Simulation summary

## Ac2O3 (space group P-3m1)
r2SCAN results
heat of formation: -3.61 eV atom⁻¹